Calculated properties

* amorphous InGaZnO4 quenched at 3 K/ps, O atom (neighbours Zn at 1.97 Å (which has 4 O), In at 2.07 Å (5 O), In at 2.09 Å (5 O); 2.4 Å from the defect) at an O vacancy (charge +1; the missing O was bonded to 2 In, 1 Ga and 1 Zn; nearest metals Ga at 1.5 Å, Zn at 2.0 Å, In at 2.1 Å, In at 2.6 Å and Zn at 3.3 Å): HSE06 on r2SCAN geometries (remark: not checked against measurements; a learned potential made the glass; this form is never the stable one in HSE06) ¹⁷O a_iso -35.9 MHz, oxygen-17 principal hyperfine parameter A of smallest magnitude -29.2 MHz, intermediate-magnitude ¹⁷O A-tensor principal component -29.9 MHz, largest-magnitude principal value of the ¹⁷O hyperfine tensor -48.6 MHz
* dried amorphous SiO2 with 1.4 × 10¹⁴ free OH/cm² and strained, exposed surface Si, aniline adsorbed, 1.45 nm² supercell: transition-state theory on r2SCAN+rVV10 (remark: not checked against measurements; one patch of a glass that a learned potential made; the slab has a lower form) molecular desorption activation energy from the local Arrhenius slope at 250 °C 1.63 eV, log10 of the prefactor of molecular desorption in s⁻¹ at 250 °C 18.4, log10 of the molecular desorption rate constant in s⁻¹ at 150 °C -1.0, log10 of the molecular desorption rate constant in s⁻¹ at 250 °C 2.7, log10 of the molecular desorption rate constant in s⁻¹ at 350 °C 5.2, log10 of the molecular desorption rate constant in s⁻¹ at 450 °C 7.0